Computed values

| compound | symmetry | case | functional | lowest Γ-point phonon frequency excluding acoustic modes (imaginary reported as negative) [cm^-1] |
|---|---|---|---|---|
| Rh2ZnIn | P4/mmm | - | r²SCAN | 132.4 |
| Cd4SnSe2Te3 | R3m | - | GGA-PBEsol | 34.41 |
| CsAlF4 | P4/mmm | lattice fixed to that of RbAlF4 | GGA-PBEsol | 92.85 |
| Pt2Mo-type VNi2 | Immm | (001) plane strained biaxially by -2.4%, remaining dimensions unchanged | r²SCAN | 208.2 |